Simulation summary

Crystal & Symmetry & Case & Theory & Result \\
\hline
Na2CuClBr2 & P3m1 & - & PBE & average volume per atom 23.4 Å³/atom \\
RuCS & #31 & -3.6% biaxial strain in the (100) plane, other dimensions held & PBEsol & N(E) within ~0.2 eV of E$_F$ 0.249 states/eV per atom \\